Within RPBE//rev-vdW-DF2, CH2C* → CH2* + C* on Ru(10-15) is found to have an activation barrier from the adsorbed reactant of 1.28 eV.